DFT results

Q: What does r2SCAN+U give for AcMgPuO$_{6}$ in P312?
A: The site moments (Pu) is 1.25 μB and the site moments (O) is -0.08 μB.

Task: estimate the r2SCAN result for Th$_{2}$Mn$_{2}$Ge$_{2}$C in C2/m.
Answer: computed band gap 0.0 eV

Q: What does HSE06 give for TbDyAg$_{2}$O$_{4}$ in P$\bar{3}$m1 (remark: 4f levels left out)?
A: The computed least direct gap is 4.24 eV.

Task: estimate the r2SCAN result for Au$_{2}$GeSb in Pmmn.
Answer: unscreened plasma energy of free electrons 6.87 eV, lowest plasmon 12.87 eV, plasmonic quality −ε1/ε2 at 633 nm 0.95, sunlight absorbed by an opaque piece 24 %, daylight through a 10 nm film 21 % and width of hyperbolic range 0.00 eV

Q: What does r2SCAN+U give for SrFeIrO5 in P-1?
A: The electron mass (along b) is 0.99 m_e, the electron mass (at 15° from the normal to the bc plane) is 22 m_e and the electron mass (at 16° from [10−1]) is 44 m_e.

Q: What does r2SCAN give for the 193Ir Mössbauer spectrum of Hf2Ir5Ge in Pbam?
A: The mean isomer shift against Ir metal is 0.05 mm/s.

Q: What does r2SCAN+rVV10 give for Ba$_{3}$Th$_{2}$ZrAs$_{6}$ in C2/m?
A: The volume is 30 Å³/atom.

Task: estimate the r2SCAN+U shifted to the HSE06 gap result for Cd$_{2}$MnNpO$_{6}$ in R$\bar{3}$.
Answer: computed onset above band gap 0.28 eV, onset of direct absorption at 10 per μm 2.14 eV, direct absorption at 589 nm 4.9 per μm and efficiency of an ideal solar cell 0.5 μm thick by direct absorption 17.7 %

Task: estimate the r2SCAN+U result for Sr$_{2}$EuCu$_{2}$GaO$_{7}$ in Ima2.
Answer: volume 13 Å³/atom

Task: estimate the r2SCAN result for SrRh$_{2}$GeSi in P4/nmm.
Answer: width of hyperbolic range 0.00 eV and mean interband ε2 from 800 to 2500 nm 45

Task: estimate the r2SCAN+U result for Ce$_{4}$CI$_{2}$Br$_{3}$ in C2/m.
Answer: sizes of spin moments (with spin-orbit coupling, Ce) 0.99 μB

Task: estimate the r2SCAN result for ErAsTe in Pnma.
Answer: electron density of states mass 0.32 m_e, effective density of conduction states at 300 K 4.5e+18 per cm³, distance to the next conduction band 0.00 eV, hole mass 0.37 m_e, hole density of states mass 1.3 m_e and effective density of valence states at 300 K 3.8e+19 per cm³

Task: estimate the r2SCAN+U result for Rb$_{2}$Ni$_{2}$PoO$_{6}$ in C2/m.
Answer: electron mass (normal to the bc plane) 0.69 m_e, electron mass (along b) 0.69 m_e and electron mass (along c) 0.95 m_e

Task: estimate the r2SCAN result for CuMnTe$_{3}$ in P$\bar{1}$.
Answer: states at the Fermi level per eV per atom of its element (Cu 3d) 0.26, states at the Fermi level per eV per atom of its element (Mn 3d) 0.35, states at the Fermi level per eV per atom of its element (Te 5s) 0.018 and states at the Fermi level per eV per atom of its element (Te 5p) 0.65

Task: estimate the r2SCAN+rVV10 result for MnGaSe$_{3}$ in C2/m.
Answer: mean electron mass 4.40 m_e

Q: What does r2SCAN+U+rVV10 give for MgV8O20 in Pm?
A: The bulk modulus is 58 GPa.

Q: What does r2SCAN give for Nb$_{2}$RuPt$_{6}$ in C2/m?
A: The interband ε2 (3 eV) is 26 and the interband ε2 (5 eV) is 9.1.

Task: estimate the r2SCAN result for RhPd14Sn in Amm2.
Answer: nearest neighbours (Pd–Pd) 2.76 Å, nearest neighbours (Pd–Sn) 2.76 Å and nearest neighbours (Rh–Pd) 2.76 Å

Task: estimate the r2SCAN result for Y$_{2}$Ir$_{4}$GaSn$_{3}$ in P$\bar{4}$m2.
Answer: bulk modulus 146 GPa

Q: What does HSE06 give for Rb$_{2}$InNpO$_{6}$ in Fm$\bar{3}$m?
A: The computed band gap is 2.8 eV.

Q: What does r2SCAN give for Zr3Ti4 in P63/m?
A: The reflectance (450 nm) is 58 %, the reflectance (550 nm) is 60 %, the reflectance (633 nm) is 61 % and the reflectance (650 nm) is 61 %.

Q: What does r2SCAN+rVV10 give for C$_{16}$H$_{16}$CuN$_{2}$S$_{4}$ in P2$_{1}$/c?
A: The net moment is 0.0 μB/atom.

Q: What does r2SCAN+rVV10 give for C$_{22}$H$_{16}$Cl$_{4}$CuS$_{18}$ in P$\bar{1}$?
A: The mean Bader charge (Cu) is 0.96 e, the mean Bader charge (C) is -0.27 e, the mean Bader charge (H) is 0.11 e, the mean Bader charge (S) is 0.32 e and the mean Bader charge (Cl) is -0.64 e.

Q: What does r2SCAN give for Y$_{4}$PdPt$_{2}$ in R$\bar{3}$m?
A: The states at the Fermi level per eV per atom of its element (Y 4d) is 0.79, the states at the Fermi level per eV per atom of its element (Pd 4d) is 0.29 and the states at the Fermi level per eV per atom of its element (Pt 5d) is 0.23.

Task: estimate the r2SCAN result for CuPd$_{3}$Se$_{6}$ in R3.
Answer: reflectance (450 nm) 62 %, reflectance (550 nm) 61 %, reflectance (633 nm) 59 % and reflectance (650 nm) 59 %

Q: What does r2SCAN give for cubic antiperovskite Ni$_{3}$ZnN?
A: The wavelength (dip in reflectance) is 490 nm and the reflectance (dip in reflectance) is 27 %.

Task: estimate the r2SCAN result for LaCu4Zn8 in I4/mmm.
Answer: states at the Fermi level per eV per atom of its element (La 5d) 1.60, states at the Fermi level per eV per atom of its element (La 4f) 0.093, states at the Fermi level per eV per atom of its element (Cu 3d) 0.13 and states at the Fermi level per eV per atom of its element (Zn 3d) 0.009

Task: estimate the r2SCAN result for Sr$_{3}$Rh$_{2}$P in R$\bar{3}$c.
Answer: states at the Fermi level 0.50 per eV per atom

Task: estimate the r2SCAN+U result for Cu$_{3}$Ni$_{4}$NbO$_{12}$ in Im$\bar{3}$.
Answer: nearest neighbours (Ni–O) 1.90 Å, nearest neighbours (Cu–O) 1.93 Å and nearest neighbours (Nb–O) 2.37 Å

Q: What does r2SCAN give for LaPdIn$_{5}$ in P4/mmm?
A: The elastic constant (C11) is 117 GPa, the elastic constant (C12) is 35.1 GPa, the elastic constant (C13) is 43.8 GPa, the elastic constant (C33) is 113 GPa, the elastic constant (C44) is 26.6 GPa and the elastic constant (C66) is 33.0 GPa.

Q: What does r2SCAN give for Ba2Pd in Pnnm?
A: The interband ε2 (0.5 eV) is 26, the interband ε2 (0.75 eV) is 29, the interband ε2 (1 eV) is 25, the interband ε2 (1.25 eV) is 22, the interband ε2 (1.5 eV) is 22 and the interband ε2 (2 eV) is 7.2.

Task: estimate the r2SCAN result for Ba$_{2}$SrReO$_{6}$ in R$\bar{3}$.
Answer: effective density of valence states at 300 K 5.5e+20 per cm³, distance to the next valence band of its spin 2.58 eV and distance to the valence top of the other spin 2.58 eV